Simulation summary

According to HSE06 ΔSCF on r2SCAN+rVV10 geometries, a surface Zr atom (bonded to 6 O and H; 1.6 Å below the adsorbate-free surface's top heavy atom) beside intact adsorbed SiHMe3 on (-111)-oriented monoclinic ZrO2 after surface hydroxylation (4.5 × 10¹⁴ OH/cm² in bridging sites) (adsorbed at an areal density of 0.75/nm²) (remark: its lab check passed, but had no case like this; its calibration, in a metal, may not carry over; less sure for a transition metal in a compound) has a core-level Zr 3d5/2 binding energy (from the vacuum level of the adsorbate-free surface, calibrated to one measured line) of 185.84 eV.
At the HSE06 ΔSCF on r2SCAN+rVV10 geometries level, a Zr atom (bonded to 4 N, and to F of the surface) of intact adsorbed Zr(NMe2)4 on F-covered Si(100)-p(2×1) with all dimers doubly occupied (one F per dimer Si) (adsorbed at an areal density of 0.85/nm²) (remark: its lab check passed, but had no case like this; its calibration, in a metal, may not carry over; at best metastable, as a reacted form is lower; less sure for a transition metal in a compound) shows a core-level Zr 3d5/2 binding energy (from the vacuum level of the adsorbate-free surface, calibrated to one measured line) of 186.44 eV.